compound	symmetry	theory	A$_{U}$
orthorhombic TiV$_{2}$Cr	Immm	r²SCAN	0.27
Mg2ZrTi	P4mm	r²SCAN	9.5
tetragonal Sc$_{2}$RhGe$_{2}$	P4/mbm	r²SCAN	3.6
tetragonal CaNiAsN	P4/nmm	r²SCAN	0.12
Ba2Cd3Bi4	Cmce	r²SCAN+rVV10	0.32
tetragonal LaRuAsF	P4/nmm	r²SCAN	0.68
tetragonal V$_{2}$WFe	P4/mmm	r²SCAN	0.60
orthorhombic V$_{5}$Ni	Cmmm	r²SCAN	0.30